Relaxed structures from a DFT study of these cases:
- the reaction C3H4F3S* → C3H4F3* + S* at a full inhibitor layer of CF3C2H4SH (bound by CF3C2H4SH → C3H4SF3* + ½ H2; 6.1 per nm²) on bare Cu(111)
- the reaction 2 C3H4F3S* → (C3H4F3S)2 at a full inhibitor layer of CF3C2H4SH (bound by CF3C2H4SH → C3H4SF3* + ½ H2; 6.1 per nm²) on bare Cu(111)

They can include metastable forms and reference structures, such as a clean host or a free molecule. Learned potentials proposed many of the starting structures, and made any amorphous part.

A slab (27 C, 108 Cu, 27 F, 36 H and 9 S atoms), relaxed in r2SCAN+rVV10 with the first 54 atoms held:
207
Lattice="13.0813 0 0 -6.5407 11.3288 0 0 0 27.5" pbc="T T F"
Cu 2.907 0 6
Cu 7.267 0 6
Cu 11.628 0 6
Cu 0.727 1.259 6
Cu 5.087 1.259 6
Cu 9.448 1.259 6
Cu -1.454 2.518 6
Cu 2.907 2.518 6
Cu 7.267 2.518 6
Cu 0.727 3.776 6
Cu 5.087 3.776 6
Cu 9.448 3.776 6
Cu -1.454 5.035 6
Cu 2.907 5.035 6
Cu 7.267 5.035 6
Cu -3.634 6.294 6
Cu 0.727 6.294 6
Cu 5.087 6.294 6
Cu -1.454 7.553 6
Cu 2.907 7.553 6
Cu 7.267 7.553 6
Cu -3.634 8.811 6
Cu 0.727 8.811 6
Cu 5.087 8.811 6
Cu -5.814 10.07 6
Cu -1.453 10.07 6
Cu 2.907 10.07 6
Cu 1.454 0 8.055
Cu 5.814 0 8.055
Cu 10.174 0 8.055
Cu -0.727 1.259 8.055
Cu 3.634 1.259 8.055
Cu 7.994 1.259 8.055
Cu 1.454 2.518 8.055
Cu 5.814 2.518 8.055
Cu 10.174 2.518 8.055
Cu -0.727 3.776 8.055
Cu 3.634 3.776 8.055
Cu 7.994 3.776 8.055
Cu -2.907 5.035 8.055
Cu 1.454 5.035 8.055
Cu 5.814 5.035 8.055
Cu -0.727 6.294 8.055
Cu 3.634 6.294 8.055
Cu 7.994 6.294 8.055
Cu -2.907 7.553 8.055
Cu 1.454 7.553 8.055
Cu 5.814 7.553 8.055
Cu -5.087 8.811 8.055
Cu -0.727 8.811 8.055
Cu 3.634 8.811 8.055
Cu -2.907 10.07 8.055
Cu 1.454 10.07 8.055
Cu 5.814 10.07 8.055
Cu 2.177 1.241 10.093
Cu 6.539 1.24 10.095
Cu 10.898 1.24 10.094
Cu -0.015 2.508 10.134
Cu 4.347 2.508 10.132
Cu 8.706 2.508 10.135
Cu 2.175 3.774 10.092
Cu 6.536 3.774 10.094
Cu 10.896 3.773 10.094
Cu -0.002 5.016 10.095
Cu 4.359 5.017 10.095
Cu 8.719 5.016 10.094
Cu -2.193 6.284 10.132
Cu 2.166 6.284 10.134
Cu 6.527 6.284 10.134
Cu -0.004 7.55 10.093
Cu 4.356 7.55 10.094
Cu 8.717 7.551 10.094
Cu -2.183 8.793 10.095
Cu 2.178 8.793 10.095
Cu 6.539 8.793 10.096
Cu -4.375 10.06 10.134
Cu -0.015 10.06 10.134
Cu 4.347 10.06 10.132
Cu -2.185 11.326 10.093
Cu 2.175 11.326 10.092
Cu 6.536 11.326 10.092
Cu 2.912 0.043 12.143
Cu 7.275 0.041 12.146
Cu 11.635 0.043 12.144
Cu 0.733 1.205 12.144
Cu 5.094 1.203 12.142
Cu 9.453 1.203 12.142
Cu -1.444 2.511 12.149
Cu 2.918 2.512 12.146
Cu 0.734 3.817 12.147
Cu 5.095 3.819 12.145
Cu 9.454 3.817 12.147
Cu -1.446 4.979 12.143
Cu 2.914 4.98 12.142
Cu 7.275 4.98 12.144
Cu -3.62 6.288 12.146
Cu 0.736 6.288 12.149
Cu 5.098 6.288 12.149
Cu -1.446 7.596 12.144
Cu 2.914 7.595 12.146
Cu 7.276 7.595 12.148
Cu -3.627 8.757 12.147
Cu 0.733 8.756 12.144
Cu 5.094 8.756 12.144
Cu -5.805 10.065 12.149
Cu -1.444 10.065 12.149
Cu 2.919 10.064 12.146
Cu 7.274 2.511 12.151
S 1.416 2.509 13.908
S 5.757 2.509 13.911
S 10.127 2.508 13.909
S -0.778 6.287 13.908
S 3.588 6.285 13.909
S 7.956 6.285 13.906
S -2.956 10.068 13.909
S 1.415 10.062 13.906
S 5.764 10.065 13.91
H 3.156 1.626 15.32
H 7.51 1.629 15.311
H 11.875 1.626 15.314
H -1.208 3.4 15.307
H 3.155 3.4 15.314
H 7.507 3.402 15.304
H 0.971 5.404 15.311
H 5.336 5.404 15.314
H 9.698 5.405 15.318
H -3.387 7.178 15.311
H 0.968 7.178 15.306
H 5.332 7.178 15.308
H -1.208 9.18 15.311
H 3.157 9.181 15.317
H 7.511 9.18 15.312
H -5.571 10.954 15.308
H -1.208 10.954 15.308
H 3.154 10.955 15.311
C 2.523 2.513 15.393
C 6.877 2.514 15.388
C 11.242 2.513 15.389
C 0.337 6.29 15.388
C 4.702 6.29 15.389
C 9.063 6.29 15.391
C -1.84 10.067 15.389
C 2.523 10.067 15.39
C 6.879 10.067 15.389
C 1.648 2.517 16.632
C 6.009 2.518 16.631
C 10.371 2.517 16.631
C -0.532 6.293 16.63
C 3.83 6.293 16.631
C 8.189 6.293 16.631
C -2.71 10.069 16.631
C 1.649 10.07 16.63
C 6.009 10.07 16.631
H 1.003 1.64 16.657
H 5.364 1.641 16.658
H 9.726 1.64 16.656
H 1.005 3.395 16.652
H 5.366 3.396 16.654
H 9.728 3.395 16.652
H -1.177 5.416 16.656
H 3.186 5.415 16.656
H 7.545 5.416 16.655
H -1.176 7.171 16.652
H 3.186 7.171 16.652
H 7.546 7.171 16.652
H -3.355 9.192 16.656
H 1.004 9.193 16.654
H 5.363 9.193 16.657
H -3.354 10.947 16.653
H 1.006 10.948 16.651
H 5.366 10.948 16.654
C 2.429 2.518 17.924
C 6.793 2.519 17.921
C 11.153 2.518 17.921
C 0.251 6.295 17.92
C 4.612 6.295 17.922
C 8.971 6.294 17.922
C -1.928 10.07 17.921
C 2.43 10.071 17.921
C 6.792 10.07 17.921
F 3.24 1.441 18.024
F 7.604 1.441 18.019
F 11.964 1.441 18.021
F -1.117 3.596 18.019
F 3.241 3.595 18.022
F 7.605 3.596 18.017
F 1.062 5.218 18.019
F 5.423 5.217 18.022
F 9.782 5.217 18.021
F -3.299 7.371 18.02
F 1.063 7.372 18.016
F 5.424 7.372 18.019
F -1.117 8.993 18.02
F 3.24 8.992 18.022
F 7.603 8.993 18.02
F -5.477 11.147 18.018
F -1.117 11.148 18.019
F 3.243 11.147 18.019
F 1.627 2.52 18.986
F 5.993 2.52 18.985
F 10.351 2.52 18.984
F -0.549 6.296 18.983
F 3.81 6.297 18.984
F 8.169 6.294 18.984
F -2.73 10.071 18.984
F 1.628 10.073 18.984
F 5.992 10.072 18.985

A slab (21 C, 108 Cu, 21 F, 28 H and 7 S atoms), relaxed in r2SCAN+rVV10 with the first 54 atoms held:
185
Lattice="13.0813 0 0 -6.5407 11.3288 0 0 0 27.5" pbc="T T F"
Cu 2.907 0 6
Cu 7.267 0 6
Cu 11.628 0 6
Cu 0.727 1.259 6
Cu 5.087 1.259 6
Cu 9.448 1.259 6
Cu -1.454 2.518 6
Cu 2.907 2.518 6
Cu 7.267 2.518 6
Cu 0.727 3.776 6
Cu 5.087 3.776 6
Cu 9.448 3.776 6
Cu -1.454 5.035 6
Cu 2.907 5.035 6
Cu 7.267 5.035 6
Cu -3.634 6.294 6
Cu 0.727 6.294 6
Cu 5.087 6.294 6
Cu -1.454 7.553 6
Cu 2.907 7.553 6
Cu 7.267 7.553 6
Cu -3.634 8.811 6
Cu 0.727 8.811 6
Cu 5.087 8.811 6
Cu -5.814 10.07 6
Cu -1.453 10.07 6
Cu 2.907 10.07 6
Cu 1.454 0 8.055
Cu 5.814 0 8.055
Cu 10.174 0 8.055
Cu -0.727 1.259 8.055
Cu 3.634 1.259 8.055
Cu 7.994 1.259 8.055
Cu 1.454 2.518 8.055
Cu 5.814 2.518 8.055
Cu 10.174 2.518 8.055
Cu -0.727 3.776 8.055
Cu 3.634 3.776 8.055
Cu 7.994 3.776 8.055
Cu -2.907 5.035 8.055
Cu 1.454 5.035 8.055
Cu 5.814 5.035 8.055
Cu -0.727 6.294 8.055
Cu 3.634 6.294 8.055
Cu 7.994 6.294 8.055
Cu -2.907 7.553 8.055
Cu 1.454 7.553 8.055
Cu 5.814 7.553 8.055
Cu -5.087 8.811 8.055
Cu -0.727 8.811 8.055
Cu 3.634 8.811 8.055
Cu -2.907 10.07 8.055
Cu 1.454 10.07 8.055
Cu 5.814 10.07 8.055
Cu 2.181 1.233 10.088
Cu 6.539 1.228 10.111
Cu 10.892 1.242 10.148
Cu -0.031 2.51 10.1
Cu 4.354 2.504 10.08
Cu 8.714 2.509 10.077
Cu 2.185 3.784 10.086
Cu 6.536 3.784 10.077
Cu 10.895 3.77 10.115
Cu -0.012 5.025 10.083
Cu 4.354 5.035 10.088
Cu 8.728 5.022 10.119
Cu -2.19 6.282 10.148
Cu 6.526 6.303 10.126
Cu 0.004 7.539 10.099
Cu 4.354 7.543 10.086
Cu 8.717 7.534 10.086
Cu -2.165 8.8 10.113
Cu 2.188 8.791 10.104
Cu 6.559 8.798 10.119
Cu -4.381 10.077 10.128
Cu 0 10.056 10.127
Cu 4.344 10.072 10.117
Cu -2.188 11.309 10.081
Cu 2.171 11.325 10.098
Cu 6.524 11.314 10.092
Cu 2.172 6.285 10.153
Cu 0.745 1.274 12.078
Cu 5.065 1.276 12.107
Cu 9.387 1.258 12.13
Cu 2.905 2.513 12.099
Cu 7.22 2.538 12.099
Cu 0.768 3.742 12.1
Cu 5.085 3.744 12.109
Cu 7.232 4.988 12.111
Cu -3.639 8.807 12.061
Cu 0.734 8.754 12.121
Cu 5.079 8.789 12.073
Cu 11.618 0.01 12.202
Cu 2.887 0.053 12.188
Cu 7.244 0.079 12.191
Cu -1.376 2.52 12.197
Cu 9.41 3.767 12.159
Cu 2.911 4.943 12.179
Cu -1.431 4.959 12.154
Cu 0.733 6.248 12.165
Cu -3.617 6.283 12.188
Cu 5.096 6.265 12.163
Cu -1.456 7.622 12.171
Cu 2.917 7.588 12.18
Cu 7.254 7.575 12.198
Cu -5.79 10.077 12.198
Cu -1.425 10.089 12.165
Cu 2.918 10.079 12.153
S 10.235 2.553 13.922
S -0.802 6.311 13.909
S 3.645 6.376 13.933
S 1.462 10.133 13.907
S 8.187 6.63 14.026
S -2.465 10.841 14.015
S 6.079 10.496 14.059
H 0.599 1.319 14.445
H 5.695 1.257 14.548
H 3.346 2.313 14.638
H -3.62 8.623 14.607
H 5.18 7.881 15.028
H 9.577 0.187 15.088
C 0.391 0.451 15.08
C 4.846 0.809 15.076
H 10.303 4.677 15.055
C -4.014 7.781 15.176
H 0.998 5.586 15.339
C 4.725 6.936 15.33
H 0.884 7.36 15.261
H 1.341 0.021 15.398
C 10.077 3.664 15.39
H 7.949 4.05 15.364
H 5.505 6.183 15.44
C 0.316 6.435 15.381
C 2.474 10.625 15.373
C 3.837 1.854 15.505
F 5.361 3.668 15.508
H -3.175 7.208 15.569
H 3.178 9.815 15.566
H 5.221 0.262 15.943
H 11.613 1.159 15.899
H 7.354 8.89 15.89
C 8.694 3.573 16.004
H 3.071 1.417 16.145
H 10.842 3.337 16.094
H 8.398 2.535 16.169
F 0.352 3.071 16.192
C -0.484 0.851 16.254
C 4.492 2.963 16.28
C 8.144 8.246 16.285
H 7.448 0.416 16.35
H 3.119 7.835 16.481
C -0.52 6.434 16.649
C 3.892 7.073 16.59
C 1.554 10.888 16.551
F 3.585 3.84 16.746
H -1.231 7.262 16.659
H -1.08 5.503 16.753
H 3.402 6.134 16.842
H 7.671 7.402 16.786
H 0.915 10.027 16.76
F -3.638 10.159 16.858
H 12.458 0.027 16.959
C 0.1 2.013 17.014
F 5.194 2.507 17.331
C 8.67 4.255 17.349
F 9.11 5.539 17.258
C -4.2 9.02 17.348
F 9.724 0.892 17.632
F 1.267 1.703 17.609
F 5.344 8.662 17.575
C 4.739 7.464 17.772
C 2.322 11.189 17.812
F 7.435 4.297 17.864
C 0.331 6.577 17.885
F 1.012 7.753 17.882
F -3.191 8.309 17.89
F -0.733 2.459 17.966
F 1.252 5.597 17.983
F 5.724 6.568 17.999
F 9.467 3.647 18.241
F 3.056 10.137 18.212
F -5.013 9.393 18.344
F 8.046 0.196 18.817
F 4.018 7.559 18.893
F -0.408 6.553 18.997

A molecule (6 C, 6 F, 8 H and 2 S atoms), relaxed in r2SCAN+rVV10:
22
pbc="F F F"
F 0.473 2.783 2.445
C -0.322 3.484 1.61
F -1.499 3.658 2.247
F 0.233 4.701 1.463
C -0.495 2.791 0.286
C -1.146 1.428 0.438
S -1.284 0.532 -1.143
H 0.496 2.691 -0.161
H -1.094 3.44 -0.355
H -2.179 1.518 0.783
H -0.609 0.807 1.155
F 0.275 -3.625 0.858
C 0.586 -3.781 -0.446
F 1.896 -4.103 -0.499
F -0.102 -4.847 -0.893
C 0.277 -2.546 -1.248
C 1.071 -1.343 -0.769
S 0.646 0.184 -1.668
H -0.794 -2.357 -1.153
H 0.494 -2.765 -2.295
H 2.139 -1.474 -0.956
H 0.937 -1.178 0.3
